Simulation summary

cubic CoSi in P213, free-standing (110) slab, 1.86 nm thick,, 36 atomic layers thick, Si termination on both surfaces, each cut 0.58 Å above the underlying Co/Si plane; r2SCAN meta-GGA (remark: magnetic here, unlike the bulk, perhaps spuriously; functionals differ widely on its moments); highest atom-resolved magnetic moment 1.04 μB; lowest signed atom-resolved magnetic moment (positive along the largest moment) -0.04 μB; Σμ_i over all atoms in the 48-atom cell 5.28 μB
cubic AlMo3 in Pm-3n, free-standing (110) slab, 0.61 nm thick,, 7-atomic-layer slab, Mo-terminated on both sides, unrelaxed spacing of 0.87 Å to the subsurface Al layer; RPBE on rescaled r2SCAN geometries (remark: functionals differ widely on its moments); highest atom-resolved magnetic moment 0.15 μB; lowest signed atom-resolved magnetic moment (positive along the largest moment) 0.00 μB; Σμ_i over all atoms in the 14-atom cell 0.72 μB
cubic AlNb3 in Pm-3n, free-standing (100) slab, 0.98 nm thick,, 7 atomic planes, Al/Nb termination top and bottom; RPBE on rescaled r2SCAN geometries (remark: functionals differ widely on its moments); highest atom-resolved magnetic moment 0.10 μB; lowest signed atom-resolved magnetic moment (positive along the largest moment) -0.01 μB; Σμ_i over all atoms in the 15-atom cell 0.40 μB
Ru2Si in Pnma, free-standing 0.61 nm diameter [010] nanowire, 9 atoms per repeat, as Ru6Si3; r2SCAN meta-GGA (remark: magnetic here, unlike the bulk, perhaps spuriously; a lower magnetic state may have been missed); highest atom-resolved magnetic moment 1.60 μB; lowest signed atom-resolved magnetic moment (positive along the largest moment) -0.03 μB; Σμ_i over all atoms in the 9-atom cell 4.44 μB
cubic Rh in Fm-3m, free-standing (111) slab, 3.08 nm thick,, slab of 14 atomic layers, ordered H adlayer (8 atoms/nm²) on the top surface; PBEsol on rescaled r2SCAN geometries (remark: functionals differ widely on its moments); highest atom-resolved magnetic moment 0.00 μB
Ru in P63/mmc, cleavage through a sheet of Co on Ru sites in the (0001) plane, 5.26 Co per nm² or 1 per 3 primitive cells of the plane, neutral cell, cut between atomic planes 2.13 Å apart; r2SCAN meta-GGA; maximum atomic moment m_max at a rigid cleavage opening of 0.25 Å 1.89 μB; maximum atomic moment m_max at a rigid cleavage opening of 0.45 Å 1.97 μB; maximum atomic moment m_max at a rigid cleavage opening of 0.55 Å 1.99 μB; maximum atomic moment m_max at a rigid cleavage opening of 0.65 Å 2.00 μB; maximum atomic moment m_max at a rigid cleavage opening of 0.9 Å 2.02 μB; maximum atomic moment m_max at a rigid cleavage opening of 1.4 Å 2.06 μB
cubic HfN in Fm-3m, free-standing (111) slab, 0.65 nm thick,, 5 atomic planes thick, hafnium outermost on each side; RPBE on rescaled r2SCAN geometries; highest atom-resolved magnetic moment 0.45 μB; lowest signed atom-resolved magnetic moment (positive along the largest moment) -0.04 μB; Σμ_i over all atoms in the 5-atom cell 0.86 μB
cubic Co in Fm-3m, free-standing (111) slab, 4 nm thick,, number of atomic layers N = 20; r2SCAN on rescaled PBEsol geometries (remark: a lower magnetic state may have been missed); highest atom-resolved magnetic moment 1.91 μB; lowest signed atom-resolved magnetic moment (positive along the largest moment) 1.87 μB; Σμ_i over all atoms in the 20-atom cell 37.66 μB